| Formula | Symmetry | System | Theory | Remark | Result |
|---|---|---|---|---|---|
| orthorhombic InAuMgCa | Cmc2₁, No. 36 | (110)-oriented surface, 8.2 Å thick | DFT-HSE06 | - | work function 3.93 eV |
| orthorhombic TiAl₄GeO₁₀ | Amm2, No. 38 | Si_Al (site 2 of 2), Si doping level: 12.5% | r2SCAN+rVV10 | - | net spin moment of the cell 1 μB; largest spin moment on one atom 0.517 μB |
| Mo2Se3Te | - | neutral Te vacancy in a sheet, 36-atom cell, from the pure elements | r2SCAN+D3(BJ)-ATM | - | formation energy 2.14 eV |
| Sn4S5SeTe2 | Pm | Sb substituting for S (site 3 of 5), 1 in 10 | DFT (LDA) | - | density of states within about 0.4 eV of the Fermi level 0.287 states/eV per atom |
| tetragonal ZnAgZr₄ | P4/mmm, No. 123 | - | DFT-r2SCAN | - | volume 20.8 Å³/atom |
| orthorhombic Al₂Co₅Ir | Amm2, No. 38 | Al_Ir (q = 0), periodic cell with 32 atoms | DFT-PBEsol | - | density of states within about 0.4 eV of the Fermi level 1.273 states/eV per atom; spin polarisation near the Fermi level -58.30 %; net spin moment of the cell 24.96 μB; largest spin moment on one atom 1.375 μB |
| Fe2Al | I41/amd | - | DFT-HSE06 | doubtful: it includes the strain energy of another functional's geometry | formation energy -0.16 eV/atom |
| tetragonal Au₈Pt₄La | I4/mmm, No. 139 | Ag_Pt, Ag doping level: 25% | DFT-r2SCAN | - | density of states within about 0.4 eV of the Fermi level 0.313 states/eV per atom |
| monoclinic Sc₆Se₂S₃ | C2/m, No. 12 | - | DFT-PBEsol | - | formation energy -1.72 eV/atom |
| monoclinic AgYCaS₃ | P2₁/m, No. 11 | (100)-oriented surface, 21.9 Å thick | DFT-HSE06 | - | mean distance to the nearest neighbour 2.618 Å; distance between the film's outermost nuclei 20.63 Å; shortest distance between two atoms 2.440 Å |
| cubic Fe₁₃Ge₃ | Pm-3m, No. 221 | Al_Fe (site 2 of 4), 1 out of 26 | DFT-r2SCAN | - | lattice constant a 5.763 Å; mean distance from the doped site to its 8 nearest neighbours 2.515 Å; change in volume per atom -0.144 % |
| monoclinic Ga₄Ag₂Sc₃ | C2/m, No. 12 | (001)-oriented surface, 14.5 Å thick | r2SCAN+rVV10 | - | computed band gap 0.00 eV |
| ilmenite-type magnesium metagermanate | - | - | AM05 | - | hole mass (harmonic mean over directions) 1.966 m_e |
| RbReO4 | I41/a | (001) surface, 6.5 Å film | BEEF-vdW | - | ionization potential 7.78 eV |
| triclinic BiY₆P₂Te₃ | P-1, No. 2 | V_Y (q = 0) (next to 1 Bi, 2 P and 3 Te), 36-atom host supercell, chemical potentials taken from the elemental phases | r2SCAN+SOC | doubtful: it includes the strain energy of another functional's geometry | formation energy 2.55 eV |
| orthorhombic IrAsTe | Pca2₁, No. 29 | - | DFT-HSE06 | - | volume 19.6 Å³/atom |